Calculated properties

With PBEsol ΔSCF on r2SCAN+rVV10 geometries, we obtain for a surface Pd atom (bonded to 9 Pd, and to Mo of the adsorbate; level with the adsorbate-free surface's top heavy atom; one of 2 alike) beside the adsorbed product of the step MoCl5 → MoCl4* + Cl* on clean Pd(111) surface (coverage 0.95 × 10¹⁴ cm⁻²) (remark: its lab check passed, but had no case like this; may be in another magnetic state; the product may have lower forms) a Pd 3d5/2 core-level binding energy relative to E_F (calibrated against one experimental peak) of 334.79 eV and a ΔBE(Pd 3d5/2) vs. the substrate peak of -0.29 eV.